Q: What does Meep, on r²SCAN with the gap of HSE06 give for CdMg2Se3 (Cc)?
A: The wire grid's extinction ratio at 193 nm is 31.0 dB and the wire grid's transmittance at 193 nm is 26 %.